Simulation summary

At the ωB97X-D3(BJ) level, the gas-phase oxidative addition of HCl to Mo(CH2CHCHCH2)2 to form MoH(CH2CHCHCH2)2Cl (remark: a species has a lower, rearranged form) shows a Cl···H distance for the cleaved bond in the product of 3.05 Å, a Mayer bond order between the formerly bonded Cl and H atoms in the product of 0.00, a r_Mo–Cl (new bond, product geometry) of 2.38 Å, a Mayer bond order of the new Mo-Cl bond in the product of 0.94, a r_Mo–H (new bond, product geometry) of 1.66 Å and a Mayer bond order of the new Mo-H bond in the product of 0.87.